Calculated properties

H-terminated diamond(100)-(2×1), one H per dimer atom, etch step (*C)2(*CH)CH + H2O(g) → (*C)2CH(OH) + *CH2 (H2O breaking the C-C dimer bond), 1.01 nm² cell
functional: r2SCAN+rVV10
remark: not checked against measurements
reactant adsorption energy (negative if bound): -0.15 eV
reaction energy from separated reactants to product: 1.60 eV

pristine Si(100) in the p(2×2) asymmetric-dimer structure, band of the rock of CH3 bonded to N (mixed with the antisymmetric deformation of CH3 bonded to N; the highest in wavenumber of 3 such; one mode per cell) at the reacting site after the step SiMe3(NMe2) → SiMe3* + NMe2*, 1.2 nm² cell
functional: rev-vdW-DF2
remark: not checked against measurements; the product may have lower forms
IR band intensity per simulation cell (electric field along the surface normal): 7.4 km/mol

ZnO (P63mc) with Ce on 2.08% of the Zn sites (8.8×10²⁰ cm⁻³), periodic array of neutral dopants, at the undoped r2SCAN lattice, site symmetry m, no spin-orbit coupling
functional: TASK on r2SCAN geometries
remark: not checked against measurements; another form is close in energy, and other methods may prefer it; the relaxation didn't fully converge; one dopant per cell can't show mixed charge states
free-electron count per dopant: 1

substitutional Mg on an Ga site near the amorphous Al2O3/amorphous InGaZnO4 interface, 0.2 Å into the amorphous InGaZnO4 from interface 2, at a site bonded to 5 O, Fermi level at the VBM of amorphous InGaZnO4, against hcp Mg and α-Ga
functional: HSE06
remark: one site in one model; a hybrid's energy for a metal is a doubtful reference; not checked against measurements
E_form(q = +1): -2.42 eV
E_form(q = 0): -0.54 eV
E_form(q = -1): 1.07 eV

thermal ALD of Mo on Mo(110) from MoOF4, then H2, doses: 10 Pa for 2 s then 100 Pa for 10 s, with 5 s purges
functional: a mean-field microkinetic model on rev-vdW-DF2 (worse than guessing on published processes)
remark: this model missed its lab check; saturation is unsure, as dense layers rebuild the surface; by-products leave only because the model's crowding weakens their binding; self-limited growth
net Mo growth per cycle at 300 °C: 0.21 atoms/nm²

gallium(III) nitride, N-site S neighboring Ga-site Sn (S_N–Sn_Ga), net spin 0 μB at charge +2 and 1 μB at charge +1, in a metastable form at charge +2
functional: HISS
remark: the pair isn't bound at some charges; this method missed its lab check
charge-state transition level (+2/+1) referenced to the VBM: 3.50 eV
charge-state transition level (+2/+1) under the CBM: 0.55 eV

amorphous mixed oxide of indium, gallium and zinc in the atomic proportions 1:1:2, O atom (bonded to 1 Ga and 3 Zn; 2.93 Å from the defect) at an O vacancy holding one H (charge +1; as H on metal; the missing O was bonded to 1 Ga and 3 Zn; nearest metals Zn at 1.8 Å, Zn at 1.8 Å, Zn at 2.2 Å, Ga at 2.7 Å and Zn at 3.3 Å)
functional: r2SCAN
remark: not checked against measurements; a learned potential made the glass; without the cell's charged background, about 0.2 eV higher per unit of positive charge; with the core hole its sign may differ
initial-state O 1s core-level shift (CLS) from the mean O binding energy in the defect-free film: 0.55 eV
initial-state O 1s core-level binding energy shift relative to the same atom in the defect-free structure: 0.01 eV

second intermediate of the Ge(OH)–OGeOH cluster (modelling GeO) during acid hydrolysis of its Ge–O bond with H3O⁺ in water, 3 further explicit waters, etchant at 1 mol/L, associative path; at this point: adduct
functional: B3LYP-D4/C-PCM
internuclear distance of the scissile Ge–O bond to the leaving group: 2.045 Å

dissociation of adsorbed CoCl2 into adsorbed CoCl and adsorbed Cl on the Si-terminated (111) surface of CoSi2 precovered with 9.0 Cl per nm², 1.12 nm² cell
functional: harmonic transition-state theory on rev-vdW-DF2
remark: this method missed its lab check on clean surfaces' barriers; the surface itself rearranges; the layer rearranges into a higher form than its reference, and a lower one may exist; the saddle has no imaginary mode on a rigid slab; may include a further rebuilding of the surface; the saddle is mainly another motion than the bond's breaking
log₁₀(k_−1/s⁻¹), reverse step, per site with θ = 1 for each reacting adsorbate, T = 300 °C: 6.9

adsorbate-free amorphous Al2O3, ligand transfer O* + COCl2 → O-COCl* + Cl*, which hands Cl to a top Al atom (originally bonded to 3 O), 1.11 nm² cell
functional: RPBE//r2SCAN+rVV10
remark: not checked against measurements; one patch of a glass that a learned potential made; the ligand ends on another atom
reaction energy from the separated reactants to the product: -1.53 eV

SiH(CH3)3 + HBr → SiHBr(CH3)2 + CH4 (gas-phase protonolysis)
functional: PW6B95-D3(BJ)//ωB97X-D3(BJ)
enthalpy of reaction at 298 K: -108.1 kJ mol⁻¹

initially bare InP(110), after adsorbing 8.2 HCl per nm², removal of one surface atom as InCl(g), 1.47 nm² cell
functional: r2SCAN+rVV10
remark: not checked against measurements; a rebuilt layer, which a real surface needn't reach; an upper bound
minimum removal energy over the sites sampled, any ligands coming from the surface: 3.14 eV

the reaction SiH4* → SiH3* + H* on Si-terminated tetragonal MoSi2(112) precovered with 16.9 F per nm², 1.24 nm² cell
functional: harmonic transition-state theory on RPBE//rev-vdW-DF2
remark: the surface itself rearranges; the layer rearranges into a higher form than its reference, and a lower one may exist; the layer has a lower arrangement that the search missed; may include a further rebuilding of the surface
log₁₀(k_−1/s⁻¹), reverse step, per site with θ = 1 for each reacting adsorbate, T = 300 °C: 1.7

Si (Fd-3m) with Mn on 3.12% of the Si sites (1.5×10²¹ cm⁻³), periodic array of neutral dopants, at the undoped r2SCAN lattice, no spin-orbit coupling
functional: LAK on r2SCAN geometries
remark: not checked against measurements; its carriers are neither clearly free nor bound; the valence band edge is ill-defined
mean energy of the minority-spin Mn d level in the valence band (above the valence band edge): -0.72 eV
bottom of the minority-spin Mn d level in the valence band (above the valence band edge): -1.12 eV
top of the minority-spin Mn d level in the valence band (above the valence band edge): -0.310 eV
filling of the minority-spin Mn d level in the valence band: 100 %
share on Mn of the minority-spin Mn d level in the valence band: 29 %

a shorted capacitor of polar (Pca21) Hf0.5Zr0.5O2 (001) between O-ended RuO2(100) electrodes, 8 cation planes thick, ordered alloy, rutile RuO2 strained to fit the film, abrupt single-domain model, polarization counted from cubic fluorite, with 1 O removed for each outermost cation at its top interface, polarized away from the top interface
functional: TASK on r2SCAN+rVV10 geometries
remark: the same calculation in HSE06 missed its lab check; an electrode reconstructed; sensitive to spin
electron injection barrier at the electrode from which the polarization points away: 2.60 eV
electron injection barrier at the electrode to which the polarization points: 2.22 eV
hole Schottky barrier height with polarization pointing away from the interface: 2.73 eV
φBp at the interface where P points from the film into the electrode: 3.11 eV

monoclinic zirconium oxide in P21/c, Zr-site Mg neighboring a missing O atom (Mg_Zr–v_O), charge -1, spin 1/2, on the O site with 3 Zr at a mean 2.09 Å, about C1 symmetry, nucleus: O with 4 Zr at 2.12 to 2.27 Å, 4.95 Å from the atom with the most spin
functional: HSE06
isotropic hyperfine parameter a for ¹⁷O: -6.48 MHz
A_dip(¹⁷O) (A∥ = A_iso + 2A_dip): -1.12 MHz
N↑ − N↓ in the atom's Voronoi cell: 0.009 electrons
s contribution to the site's PAW-sphere spin magnetisation: 0.001 electrons
site-projected net spin of p character (PAW sphere): 0.004 electrons

Ge(100)-(2×1):H (one H on each dimer atom) with 4.7 H per nm² replaced by Cl, reaction H(surface) + HCl(g) → Cl(surface) + H2(g), 1.28 nm² cell
functional: rev-vdW-DF2//r2SCAN+rVV10
remark: r2SCAN+rVV10 missed its lab check on metals
mean energy change of the reaction on going from zero to this coverage: -0.67 eV
incremental reaction energy, averaged from 3.1 per nm² up to this coverage: -0.60 eV

RhAl in Pm-3m, Ca migration by the vacancy mechanism, on Rh's site, paired with a vacancy of Rh
functional: RPBE on r2SCAN geometries
remark: the same calculation in r2SCAN missed its lab check; may not be converged with the cell's size; an upper bound
Q at fixed vacancy concentration: 2.97 eV

dissociation of adsorbed SiH4 into adsorbed SiH3 and H on the Cl-covered, Si-terminated NiSi2(111) surface (9.5 Cl nm⁻²), 1.15 nm² cell
functional: rev-vdW-DF2
remark: not checked against measurements; the surface itself rearranges; the layer rearranges into a higher form than its reference, and a lower one may exist
reaction energy at infinite separation of the adsorbed species: 0.51 eV

SiF4 + (CH3)3CNH2 → SiF3NHC(CH3)3 + HF (gas-phase protonolysis)
functional: ωB97M-V//ωB97X-D3(BJ)
enthalpy of reaction at 298 K: 59.3 kJ mol⁻¹
Gibbs free energy of the products relative to the reactants at 100 °C and 1 bar: 62.8 kJ mol⁻¹
Gibbs free energy of the products relative to the reactants at 200 °C and 1 bar: 64.1 kJ mol⁻¹
Gibbs free energy of the products relative to the reactants at 300 °C and 1 bar: 65.4 kJ mol⁻¹
Gibbs free energy of the products relative to the reactants at 400 °C and 1 bar: 66.6 kJ mol⁻¹

trimethylsilylated amorphous SiO2 (2.1 OSiMe3 and 2.1 OH per nm²), recoil ejection of OH from the surface, kick along the outward normal to the group OH as a whole, which has 1 O-Si bond to the surface and whose O lies 4.09 Å below the highest atom, 1.45 nm² cell at 0 K
functional: r2SCAN molecular dynamics
remark: not checked against measurements; may be off, as the trajectory didn't conserve energy well; a learned potential made the glass; the threshold for a recoil of one of its atoms alone could be quite different
Eth for recoil ejection: 8.11 eV
Eth(recoil)/E_removal(frozen atoms): 1.34

diffusion of the pair of substitutional Mn and a vacancy on Ru sites along the Σ5 (310)[001] symmetric tilt grain boundary in CsCl-type RuAl
functional: PBEsol
remark: not checked against measurements
migration energy barrier in the [001] direction: 1.20 eV

O vacancy near the interface of SiO2 on Si-strained Si0.75Ge0.25(110), 3.4 Å into the amorphous SiO2 from interface 2, at a site bonded to 2 Si
functional: HISS
remark: one site in one model; the carrier is trapped on other atoms nearby; its rebonding leaves an atom further out short of a bond; the same calculation in HSE06 missed its lab check
effective U for charge state +1: -1.04 eV

reactant complex of the gas-phase protolysis TaH2(CH3O)Cp2 + CH3OH → TaH(CH3O)2Cp2 + H2, singlet
functional: r2SCAN-D4//ωB97X-D3(BJ)
remark: not checked against measurements
298 K enthalpy referenced to the isolated reactants: -44.1 kJ mol⁻¹